Within r2SCAN+rVV10, Sc$_3$NaCl$_8$ in R-3m, no. 166 is found to have a volume of 23.6 Å³/atom.
Hg$_5$Mn$_2$ in P4/mbm, no. 127 was studied in r2SCAN, where its field gradient Vzz (Mn) equals -2.17 ×10²¹ V/m², its field gradient's asymmetry (Mn) equals 0.36, its quadrupole coupling size (Mn) equals 17.3 MHz and its highest NQR line (Mn) equals 5.06 MHz.
Within r2SCAN, TiLiNaS$_3$ in P2$_1$/m, no. 11 is found to have a field gradient Vzz (Na) of -0.54 ×10²¹ V/m², a field gradient's asymmetry (Na) of 0.20, a quadrupole coupling size (Na) of 1.35 MHz, a highest NQR line (Na) of 0.682 MHz, a field gradient Vzz (Li) of 0.053 ×10²¹ V/m² and a field gradient's asymmetry (Li) of 0.11.
Within r2SCAN, VK$_3$O$_3$S in P2$_1$/m, no. 11 is found to have an energy above hull of 0.0 meV/atom, a cohesive energy of 4.51 eV/atom and a density of 2.49 g/cm³.
Within r2SCAN+U, Mn$_3$SnP$_4$O$_{16}$ in Pm, no. 6 is found to have an electron mass (along b) of 1.0 m_e and an electron mass (along c) of 18 m_e.
Within r2SCAN+rVV10, MoTe2 in Cmce is found to have an electrons per atom (filled shells, Mo 4d) of 5.4, a band centre from the valence band top (filled shells, Mo 4d) of -2.25 eV, an electrons per atom (filled shells, Te 5s) of 1.8, a band centre from the valence band top (filled shells, Te 5s) of -11.28 eV, an electrons per atom (filled shells, Te 5p) of 4.1 and a band centre from the valence band top (filled shells, Te 5p) of -3.01 eV.
Within r2SCAN, BaCaTa$_{2}$O$_{7}$ in Immm, No. 71 is found to have a distance to the next valence band of 0.11 eV.
IrK$_2$Cs$_2$O$_6$ in C2/m, no. 12 was studied in r2SCAN, where its hole mass (along b) equals 7.5 m_e and its hole mass (at 2° from a) equals 21 m_e.
MgCu2Ag in Pmmn was studied in r2SCAN, where its width of hyperbolic range equals 0.00 eV and its mean interband ε2 from 800 to 2500 nm equals 29.
Al$_3$InZr$_{12}$ in P4/mmm, no. 123 was studied in r2SCAN, where its elastic constant (C11) equals 151 GPa, its elastic constant (C12) equals 77.0 GPa, its elastic constant (C13) equals 76.9 GPa, its elastic constant (C33) equals 150 GPa, its elastic constant (C44) equals 77.4 GPa and its elastic constant (C66) equals 78.6 GPa.
Within r2SCAN+rVV10, UPbBa$_2$S$_6$ in C2/m, no. 12 is found to have an energy above hull of 27 meV/atom, a cohesive energy of 4.89 eV/atom, a density of 5.38 g/cm³ and a formation energy with spin-orbit coupling of -1.679 eV/atom.
Ca2GaGe in Amm2 was studied in r2SCAN, where its states at the Fermi level equals 0.26 per eV per atom.